Computed values

I in place of one Si atom 1.5 Å below the Si-terminated IrSi(011) surface, axes b < a < c by r2SCAN+rVV10 on rescaled rev-vdW-DF2 geometries (remark: the same calculation in rev-vdW-DF2 missed its lab check on pure metals; a whole plane shifted sideways, so it may depend on the slab's size; metastable, as the impurity lies over 1 eV lower away from the site) => E_sub (I from HI(g) − ½H2(g), Si to Si(s)) 3.77 eV
amorphous-state ZrF4, reaction Zr* + F* + SiCl4(g) → ZrCl* + SiFCl3(g) at a top Zr atom (originally bonded to 6 F), simulation cell with a 1.39 nm² cross-section parallel to the surface by rev-vdW-DF2//r2SCAN+rVV10 (remark: not checked against measurements; one site of one small amorphous model) => reaction energy of ligand uptake -0.20 eV
P21/c HfO2 with 6.25% of the cations replaced by Sn, fully relaxed, single Hf30Sn2O64 SQS by HSE06 (remark: not checked against measurements) => smallest of the three pseudocubic lattice parameters 5.127 Å, median of the three pseudocubic lattice parameters 5.162 Å, pseudocubic long-axis length 5.314 Å
perovskite PbTiO3, (001) film at +2% biaxial strain, space group Amm2, pseudocubic axes a ≤ b by LDA (remark: the same calculation in r2SCAN+rVV10 missed its lab check; the cell is polar, so this may be a frozen ferroelectric's response; r2SCAN+rVV10 missed a lab check of how strain shifts anatase's soft mode) => polar soft-mode frequency ωSM along a 45 cm⁻¹, polar soft-mode frequency ωSM along b 45 cm⁻¹, frequency of the c-polarised soft phonon 69 cm⁻¹, fractional soft-mode contribution to ε_ion along a 0.89, Δε_soft/ε_ion along b 0.89, c-axis soft-mode contribution normalized to the c-axis ionic dielectric constant 0.77
Ta,N-codoped polar orthorhombic ZrO2 (Pca2₁) with Ta on 12.5% of cation sites and N on 6.25% of anion sites, stress-free, one SQS (Zr28Ta4O60N4), homogeneous switching, polar layers become spacers and spacers become polar by r²SCAN (remark: not checked against measurements; another path to the same state is lower) => polarization reversal barrier 64.5 meV per formula unit
rhenium at the Σ9 (114)[1-10] symmetric tilt grain boundary in bcc molybdenum, Mo-site substitution, d = 1.5 Å from the GB plane, GB area per solute 0.84 nm² by r²SCAN (remark: this method missed its lab check) => E_seg vs. substitutional solute in bulk Mo (E_seg < 0: segregation favored) -0.26 eV
W(CO)6 adsorbed on Si-terminated t-WSi2(112) by optB88-vdW//rev-vdW-DF2 (remark: the same calculation in rev-vdW-DF2 missed its lab check) => E_ads (negative if bound) -0.85 eV, ΔE_form (ref. W(s), CH4(g), H2O(g), H2(g)) 9.98 eV
beta-silicon nitride (#176), substitutional Ti impurity at the Si site (Ti_Si), charge -1, spin 1/2, about Cs symmetry, nucleus: N with 2 Si at 1.67 to 1.68 Å and 1 Ti at 1.93 Å, 1.93 Å from the atom with the most spin, mean of 2 alike by HSE06 => smallest-magnitude principal value of the ¹⁴N hyperfine tensor -2.81 MHz, intermediate-magnitude principal value of the ¹⁴N hyperfine tensor -4.08 MHz, ¹⁴N HFC tensor principal value of greatest magnitude -5.44 MHz, core-polarization contribution to the ¹⁴N isotropic hyperfine coupling constant 0.42 MHz
a-InZnO (In:Zn = 1:1), 36 In atoms, quenched structure 3, no defects by r²SCAN (remark: not checked against measurements; a learned potential made the glass) => standard deviation of the initial-state In 1s core-level shift across atoms 0.31 eV, lowest initial-state In 1s BE shift relative to the site average -0.46 eV, maximum initial-state In 1s CLS (site BE minus the atoms' mean BE) 0.68 eV
glassy Ga2O3, O atom (neighbours Ga at 1.81 Å (which has 5 O), Ga at 1.90 Å (6 O), Ga at 2.23 Å (5 O)), quenched structure 3, no defects by LAK ΔSCF on r2SCAN geometries (remark: not checked against measurements; a learned potential made the glass) => O 1s core-level binding energy shift relative to the O average in the defect-free film -1.10 eV
gaseous GeCl2(NMe2), name: dichloro(dimethylamido)germanium by ωB97M-V//ωB97X-D3(BJ) => E(anion//anion) − E(anion//neutral) -0.92 eV
orthorhombic B3C2Y2 (#65), r2SCAN-relaxed structure, a < c < b by r²SCAN => areal ballistic conductance for transport normal to the (001) plane 0.462 ×10¹⁵ S/m², areal ballistic conductance for transport normal to the (100) plane 0.504 ×10¹⁵ S/m², areal ballistic conductance for transport normal to the (010) plane 0.646 ×10¹⁵ S/m², areal ballistic conductance for transport normal to the (110) plane 0.515 ×10¹⁵ S/m², areal ballistic conductance for transport normal to the (101) plane 0.493 ×10¹⁵ S/m², areal ballistic conductance for transport normal to the (011) plane 0.478 ×10¹⁵ S/m²
tetragonal dimolybdenum nitride (#141), freestanding 0.37-nm-thick (101)-oriented thin film, 6-atomic-layer slab, Mo-terminated on both sides, unrelaxed spacing of 0.94 Å to the subsurface Mo/N layer, T = 300 K, transport along [1-1-1] by r²SCAN (remark: not checked against measurements; magnetic here, unlike the bulk, perhaps spuriously) => width-normalized ballistic conductance 4.18 G₀/nm, ballistic electrical conductance divided by cross-section area 0.863 ×10¹⁵ S/m², ballistic conductance per area normalized to the bulk value 0.970, σ/σ_bulk (same constant τ) 0.860, ratio of majority-spin to total ballistic conductance 48 %
clean Cu(111), reaction C4H9S* → C4H8 + SH* at a full inhibitor layer of butanethiol (bound by BuSH → C4H9S* + ½ H2; 6.1 per nm²), cell footprint 1.48 nm² by optB88-vdW//r2SCAN+rVV10 (remark: r2SCAN+rVV10 missed its lab check on layers' densities and losses; a higher saddle may lie on the way; its electronic state is in doubt) => activation energy 2.09 eV
loss of one Br atom from adsorbed SiBrCl2 to the surface, forming SiCl2* and Br*, on Si-terminated MoSi2(112) in the tetragonal phase by harmonic transition-state theory on RPBE//rev-vdW-DF2 => lg(k_fwd/s⁻¹) at 200 °C 6.8, lg(k_fwd/s⁻¹) at 300 °C 7.8, lg(k_fwd/s⁻¹) at 400 °C 8.5, log10 of the reverse rate constant in s⁻¹ at 300 °C, per site at unit coverages 5.9
single MoS2 sheet on a polar monolayer Ga2S3 substrate of the α-In2Se3 structure type, 2×2 on √3×√3 cells, rotated by 30°, the polar layer strained to fit, as the polar layer's dipole switches from away from MoS2 to toward it by r2SCAN+rVV10 (remark: not checked against measurements) => ΔE per unit area 0.54 meV Å⁻², change in the vacuum-to-vacuum electrostatic potential difference, Δ(φ_above − φ_below) 3.017 V, change in the MoS2 valence band edge measured from the polar layer's valence band edge -1.421 eV, change in the MoS2 conduction band edge measured from the polar layer's conduction band edge -1.476 eV, relative electrostatic potential shift ΔV_avg (MoS2 atomic-site average minus polar-layer atomic-site average) 1.482 V